With MACE-MPA-0 (machine-learned potential), we obtain for substitutional tin on the lead site (next to 5 S and 1 Se) in ordered PbS0.75Se0.25 in Cmmm, #65 (1 in 16) an energy of substitution of 0.3 eV. Calculations on substitutional ruthenium on the gallium site (site 1 of 2) in ordered In0.5Ga0.5P in P1, #1 (1 in 8) with SevenNet-0+D3(BJ) (machine-learned potential) yield an energy of substitution of 0.4 eV. Calculations on Cd substituting for Al (next to 2 As and 2 P) in Ga2Al2PAs3 in Amm2 (1 in 8) with WC (remark: doubtful: it includes the strain energy of another functional's geometry) yield an energy of substitution of 1.5 eV. With PBEsol, we obtain for substitutional zinc on the gallium site (next to 3 As and 1 P) in ordered In0.625Ga0.375P0.125As0.875 in Pmm2, #25 (1 in 6) an energy of substitution of 0.6 eV. Calculations on substitutional copper on the platinum site in filled skutterudite BaPt4Ge12 (1 in 8) with PBEsol yield an energy of substitution of 1.5 eV. With r²SCAN, we obtain for substitutional silver on the indium site (11-fold site) in In5 Pt1 Zr1 in P4/mmm, #123 (1 in 20) an energy of substitution of -0.3 eV. Calculations on substitutional platinum on the gold site in Au1 Cu2 In1 in I-4m2, #119 (1 in 9) with SG4 (remark: doubtful: it includes the strain energy of another functional's geometry) yield an energy of substitution of -0.5 eV. With PBEsol, we obtain for substitutional hafnium on the lanthanum site in Ba1 La2 O6 Ru1 in R-3, #148 (1 in 8) (remark: doubtful) an energy of substitution of -0.1 eV. Calculations on substitutional hafnium on the zirconium site in S2 Zr1 in P63mc, #186 (1 in 8) with r2SCAN+rVV10 yield an energy of substitution of 0.0 eV. Calculations on substitutional sodium on the chromium site in A15 Cr3Si (1 in 24) with PBEsol yield an energy of substitution of 4.8 eV. Calculations on substitutional chlorine on the selenium site (site 3 of 3) in Pt1 S1 Se3 Ta1 in P3m1, #156 (1 in 12) with MACE-MPA-0 (machine-learned potential) (remark: doubtful: it includes the strain energy of another functional's geometry) yield an energy of substitution of 0.1 eV. Calculations on substitutional iron on the molybdenum site (site 1 of 3) in Mo3 S3 Se5 V1 in P3m1, #156 (1 in 9) with SevenNet-l3i5 (machine-learned potential) (remark: doubtful: it includes the strain energy of another functional's geometry) yield an energy of substitution of 1.4 eV. Calculations on substitutional chlorine on the bromine site in Ba3 Br1 In1 Se4 in Fmmm, #69 (1 in 4) with BEEF-vdW (remark: doubtful: it includes the strain energy of another functional's geometry) yield an energy of substitution of -0.4 eV. Calculations on substitutional aluminum on the magnesium site in Cu3 Mg2 Ni1 in R-3m, #166 (1 in 8) with HSE06 yield an energy of substitution of -0.1 eV. With HSE06, we obtain for substitutional bismuth on the beryllium site in zinc blende BeSe (1 in 27) (remark: doubtful) an energy of substitution of 5.8 eV. Calculations on substitutional zirconium on the titanium site (13-fold site) in Cu1 Mn1 Ti4 in P4/mmm, #123 (1 in 16) with r²SCAN yield an energy of substitution of 0.5 eV. Calculations on substitutional boron on the silicon site in MgSiO3 post-perovskite (1 in 12) with PBEsol yield an energy of substitution of 5.1 eV. With PET-OMat-S (machine-learned potential), we obtain for substitutional gold on the palladium site (14-fold site) in B1 Pd3 in Pnma, #62 (1 in 24) an energy of substitution of 0.5 eV. Calculations on substitutional cadmium on the palladium site in Pd1 Sc1 in Pm-3m, #221 (1 in 16) with r²SCAN yield an energy of substitution of 1.4 eV. With PET-MAD-S 1.6 (machine-learned potential), we obtain for substitutional germanium on the aluminum site in Al1 Ca1 Ir2 Nb1 in I-4m2, #119 (1 in 5) an energy of substitution of 0.4 eV. With PET-OMat-S (machine-learned potential), we obtain for substitutional tin on the gallium site in Ag1 Ga1 Pd1 Pt1 in P4mm, #99 (1 in 8) an energy of substitution of 0.9 eV. With r2SCAN+SOC, we obtain for Mg substituting for Ca in SrCa2Pt9 in C2/m (1 in 6) (remark: doubtful: it includes the strain energy of another functional's geometry) an energy of substitution of 1.3 eV. Calculations on Lu substituting for Sn in Ta3Sn in Pm-3n (1 in 8) with PBEsol yield an energy of substitution of 1.5 eV. Calculations on substitutional bismuth on the platinum site (site 2 of 2) in Pt3 Te8 V1 in P-3m1, #164 (1 in 9) with PET-OMat-S (machine-learned potential) (remark: doubtful: it includes the strain energy of another functional's geometry) yield an energy of substitution of 1.7 eV.